{"compound": "RbNaTiO₃", "space_group": "C2/c", "system": "evaluated at temperature T = 300 K", "method": "r2SCAN", "cubic force at classical thermal amplitudes (% of harmonic)": 17, "four-phonon scattering as a percentage of all scattering of heat-carrying phonons": 17, "wave-like tunneling share of κ_L in percent": 7}
{"compound": "Ba₂(BO₃)Br", "space_group": "P3̄m1", "method": "r2SCAN", "Raman shift of the strongest line [cm⁻¹]": 100, "percent area of the most intense Raman band": 20, "scattering efficiency of the strongest Raman-active phonon [×10⁻⁹ per cm per sr]": 36, "differential Raman cross section per unit volume summed over all lines [×10⁻⁹ per cm per sr]": 180, "mean optical dielectric constant": 3.08}